DFT results

Task: estimate the DFT-PBE result for monoclinic MoSi6W2 in C2/m, #12 (remark: doubtful).
Answer: electronic DOS in a window of about ±0.2 eV centered on the Fermi energy 0.089 states/eV per atom

Q: What does DFT-PBE give for TaWSe2Te2 in P-6m2?
A: The electronic DOS in a window of about ±0.2 eV centered on the Fermi energy is 0.540 states/eV per atom.

Task: estimate the BLYP result for tetragonal MoTa2W2 in I4mm, #107 (+2% equibiaxial strain in (001)).
Answer: electronic DOS in a window of about ±0.2 eV centered on the Fermi energy 0.553 states/eV per atom

Task: estimate the DFT-PBEsol result for orthorhombic FeMgO4Pb2 in Pmmm, #47.
Answer: electronic DOS in a window of about ±0.2 eV centered on the Fermi energy 0.358 states/eV per atom, spin polarisation of the electronic states near the Fermi level -65.89 % and largest atomic spin magnetic moment 2.669 Bohr magnetons